DFT results

tetragonal intermetallic TiAg2Al(110) surface (P4/mmm), 4.2 Å film
functional: DFT-r2SCAN
E_surf: 1.3 J m⁻²

rhombohedral tantalum niobium carbide Ta2Nb2C3(11-20) surface (R-3m), 7.8 Å film
functional: DFT-PBEsol
E_surf: 3.6 J m⁻²

monoclinic sodium lithium zinc selenide NaLiZnSe2(110) surface (C2/m), 7.6 Å film
functional: DFT-r2SCAN
E_surf: 0.5 J m⁻²

tetragonal intermetallic Ba2Ag(110) surface (I4/mmm), 11.5 Å film
functional: DFT-HSE06
remark: doubtful: it includes the strain energy of another functional's geometry
E_surf: 0.4 J m⁻²

Ti5Mn4Fe (P4/mmm), (101) surface, 8.6 Å film
functional: DFT-PBEsol
E_surf: 2.7 J m⁻²

Cd4HgSeTe4 (Imm2), (100) surface, 4.5 Å film
functional: DFT-r2SCAN
E_surf: 0.2 J m⁻²

orthorhombic lanthanum platinum germanide LaPt2Ge(100) surface (Cmcm), 10.2 Å film
functional: PET-OMat-S (machine-learned potential)
E_surf: 1.0 J m⁻²

Nb5Ir4Pd (P4/mmm), (101) surface, 8.4 Å film
functional: SOGGA
remark: doubtful: it includes the strain energy of another functional's geometry
E_surf: 3.1 J m⁻²

orthorhombic magnesium niobium sulfide MgNb2S4(001) surface (Pnnm), 5.0 Å film
functional: DFT (LDA)
remark: doubtful: it includes the strain energy of another functional's geometry
E_surf: 1.7 J m⁻²

tetragonal intermetallic Mg5Rh4Pt(110) surface (P4/mmm), 8.7 Å film
functional: PET-MAD-S 1.6 (machine-learned potential)
E_surf: 1.7 J m⁻²

Zr2TiGe2 (P4/mbm), (100) surface, 10.4 Å film
functional: PET-MAD-S 1.6 (machine-learned potential)
E_surf: 2.3 J m⁻²

orthorhombic intermetallic TiV2Ir(110) surface (Ama2), 3.9 Å film
functional: DFT-HSE06
remark: doubtful: it includes the strain energy of another functional's geometry
E_surf: 2.5 J m⁻²

orthorhombic intermetallic Ca6Zn5Ga(010) surface (Cmmm), 7.6 Å film
functional: r²SCAN+SOC
remark: doubtful: it includes the strain energy of another functional's geometry
E_surf: 0.8 J m⁻²

orthorhombic ordered TiNiGe0.5Si0.5(010) surface (Pmc2_1), 21.1 Å film
functional: DFT-r2SCAN
E_surf: 2.5 J m⁻²

tetragonal intermetallic SrPdAuSn2(100) surface (P4/nmm), 9.3 Å film
functional: DFT-HSE06
remark: doubtful: it includes the strain energy of another functional's geometry
E_surf: 0.8 J m⁻²

Ba5SSe4 (Immm), (100) surface, 6.9 Å film
functional: DFT-PBEsol
E_surf: 0.7 J m⁻²

ZrAuGa (F-43m), (110) surface, 4.4 Å film
functional: DFT-PBEsol
E_surf: 1.7 J m⁻²

rhombohedral BaSrPBr(11-20) surface (R3m), 4.5 Å film
functional: PET-OMat-S+D3(BJ) (machine-learned potential)
E_surf: 0.6 J m⁻²

LaVNiP2 (I-4m2), (100) surface, 7.6 Å film
functional: r²SCAN+rVV10
remark: doubtful: it includes the strain energy of another functional's geometry
E_surf: 1.4 J m⁻²

monoclinic wolframite ScNbO4(010) surface, 17.0 Å film
functional: DFT-HSE06
remark: doubtful: the cells may differ in a second way, such as a distortion that only some of them made, so their differences needn't come from the stated change
E_surf: 0.8 J m⁻²

KYO2 (P63/mmc), (11-20) surface, 5.1 Å film
functional: PET-OMat-S+D3(BJ) (machine-learned potential)
E_surf: 1.4 J m⁻²

Sr2CoPtO6 (I4/m), (100) surface, 7.9 Å film
functional: DFT (LDA)
remark: doubtful: it includes the strain energy of another functional's geometry
E_surf: 1.4 J m⁻²

tetragonal intermetallic Nb7Mo(100) surface (I4/mmm), 6.9 Å film
functional: MACE-MPA-0 (machine-learned potential)
E_surf: 2.1 J m⁻²

KRhSe2 (P-3m1), (10-10) surface, 9.9 Å film
functional: LAK
remark: doubtful: it includes the strain energy of another functional's geometry
E_surf: 0.5 J m⁻²

cubic intermetallic MgZrPtAg(110) surface (F-43m), 4.6 Å film
functional: SevenNet-0 (machine-learned potential)
E_surf: 1.1 J m⁻²

orthorhombic intermetallic Ca2Ni(010) surface (Pnma), 3.9 Å film
functional: DFT-r2SCAN
E_surf: 0.8 J m⁻²

cubic ruthenium palladium arsenide RuPdAs(110) surface (F-43m), 8.1 Å film
functional: DFT (LDA)
remark: doubtful: it includes the strain energy of another functional's geometry
E_surf: 1.8 J m⁻²

orthorhombic gallium aluminum phosphide GaAl2P3(110) surface (C222_1), 15.5 Å film
functional: mBEEF
remark: doubtful: it includes the strain energy of another functional's geometry
E_surf: 1.7 J m⁻²

monoclinic intermetallic Ni5Cu6(100) surface (C2/m), 12.2 Å film
functional: DFT (LDA)
remark: doubtful: it includes the strain energy of another functional's geometry
E_surf: 2.8 J m⁻²

trigonal ordered Ba0.5Sr0.5PdP(11-20) surface (P-3m1), 4.1 Å film
functional: DFT-HSE06
remark: doubtful: it includes the strain energy of another functional's geometry
E_surf: 0.8 J m⁻²

orthorhombic CoGeTe(001) surface (Pbca), 5.5 Å film
functional: r²SCAN+rVV10
E_surf: 1.0 J m⁻²

tetragonal intermetallic GdRu4Sn6(001) surface (I-42m), 9.8 Å film
functional: DFT-HSE06
remark: doubtful: it includes the strain energy of another functional's geometry
E_surf: 1.6 J m⁻²